Calculated properties

Ru$_{3}$Ti (Pm$\bar{3}$m); HSE; DOS near E$_{F}$ (about ±0.2 eV): 0.761 states/eV per atom; mean Fermi speed: 6.875 10⁵ m/s
Pt$_{4}$Ru$_{2}$ScZr$_{5}$ (I4mm); r²SCAN; DOS near E$_{F}$ (about ±0.4 eV): 0.647 states/eV per atom; highest Gamma-point phonon wavenumber of the calculated cell: 257.6 1/cm; mixing energy relative to Sc$_{3}$RuPt$_{2}$ and Zr$_{3}$RuPt$_{2}$ in the P4/mmm structure: -2.029 meV per atom